Simulation summary

* gas-phase ion-pair formation e⁻ + HfI(NMe2)3 → HfI(NMe2)2⁻ + NMe2⁺ (rearranged) + e⁻: PBE0-D3(BJ)//ωB97X-D3(BJ) (remark: not checked against measurements) thermochemical threshold Eth(0 K) 9.60 eV
* gas-phase dissociative ionization e⁻ + Fe(CO)4(PMe3) → Fe(CO)4 + PMe3⁺ + 2 e⁻: ωB97M-V//ωB97X-D3(BJ) (remark: not checked against measurements; the double hybrid and the other functionals disagree; a ground state's spin is unsure) thermochemical threshold Eth(0 K) 9.65 eV
* the gas-phase ion-pair formation e⁻ + GeMe3(NiPr2) → GeMe3⁻ + NiPr2⁺ (rearranged) + e⁻: r2SCAN-D4//ωB97X-D3(BJ) (remark: not checked against measurements) thermochemical threshold Eth(0 K) 6.40 eV
* SnF4⁻ + C2H4⁺ ion-pair channel of gas-phase SnF4(C2H4) under electron impact: CCSD(T)//ωB97X-D3(BJ) (remark: not checked against measurements) thermochemical threshold Eth(0 K) 8.44 eV